DFT results

| Crystal | Space group | System | Theory | Remark | Result |
|---|---|---|---|---|---|
| SnS2 | Fd-3m | electrons | r2SCAN + SOC | - | Seebeck coefficient at 300 K and a carrier concentration of 1e+18 cm⁻³ -488 uV/K; Seebeck coefficient at 300 K and a carrier concentration of 1e+19 cm⁻³ -293 uV/K; Seebeck coefficient at 300 K and a carrier concentration of 1e+20 cm⁻³ -119 uV/K; Seebeck coefficient at 300 K and a carrier concentration of 1e+21 cm⁻³ -29 uV/K |
| BiSbTe₃ | #11 | conduction-band electrons | r2SCAN + SOC | The undoped crystal's own electrons and holes change the coefficient by 10 μV/K or more up to 10¹⁸ per cm³ at 300 K, up to 10¹⁹ at 600 K and up to 10²⁰ at 900 K, and the second set's often at heavier doping and lower temperature too. Those values hang on the gap, and on giving electrons and holes the same relaxation time. r2SCAN usually makes a gap too narrow. HSE06 gives these bands a gap of 0.33 eV | Seebeck coefficient at 600 K and a carrier concentration of 1e+18 cm⁻³ -48 uV/K; Seebeck coefficient at 600 K and a carrier concentration of 1e+19 cm⁻³ -129 uV/K; Seebeck coefficient at 600 K and a carrier concentration of 1e+20 cm⁻³ -169 uV/K; Seebeck coefficient at 600 K and a carrier concentration of 1e+21 cm⁻³ -43 uV/K |
| Zn₂YLaAs₂O₂ | #99 | conduction-band electrons | r2SCAN + SOC | - | Seebeck coefficient at 300 K and a carrier concentration of 1e+18 cm⁻³ -359 uV/K; Seebeck coefficient at 300 K and a carrier concentration of 1e+19 cm⁻³ -174 uV/K; Seebeck coefficient at 300 K and a carrier concentration of 1e+20 cm⁻³ -59 uV/K; Seebeck coefficient at 300 K and a carrier concentration of 1e+21 cm⁻³ -38 uV/K |
| FeBiY₂O₇ | #74 | - | HSE06 | - | ε∞ 4.87; RI 2.21; birefringence 0.179; R (below Eg) 0.142; electronic polarizability volume 18.9 Å³ per formula unit |
| YAlSe3 | Ama2 | - | r2SCAN+rVV10 and r2SCAN | - | effective longitudinal optical phonon frequency 33 meV |
| AgSnAsTe3 | P21/m | - | r2SCAN + SOC | The undoped crystal's own electrons and holes change the coefficient by 10 μV/K or more up to 10¹⁹ per cm³ at 600 K and up to 10²⁰ at 900 K, and the second set's often at heavier doping and lower temperature too. Those values, of which some even have their sign reversed, hang on the gap, and on giving electrons and holes the same relaxation time. r2SCAN usually makes a gap too narrow. HSE06 gives these bands a gap of 0.54 eV | ratio of electrical conductivity to relaxation time at 300 K without doping 0.0052 ×10¹⁸ per Ω m s; ratio of electrical conductivity to relaxation time at 600 K without doping 0.48 ×10¹⁸ per Ω m s; ratio of electrical conductivity to relaxation time at 900 K without doping 2.6 ×10¹⁸ per Ω m s |
| low-temperature TiNaSi₂O₆ pyroxene | - | - | HSE06 | - | ε∞ 2.99; RI 1.73; birefringence 0.034; R (below Eg) 0.071; electronic polarizability volume 10.5 Å³ per formula unit |
| NbSiSb | #129 | - | HSE06 + SOC | - | intrinsic thermopower at 300 K -9 uV/K; intrinsic thermopower at 600 K -12 uV/K; intrinsic thermopower at 900 K -13 uV/K |